DFT (PBE) predicts that Y2GeSiO7 (space group Cm) has a conduction-band effective mass of 0.49 m0.